Simulation summary

* PdCs2H4 in No. 136, +3.6% uniaxial deformation along [001], cell otherwise fixed: optPBE-vdW E_strain 1.305 meV atom⁻¹, σ (uniaxial, tension positive) 0.595 GPa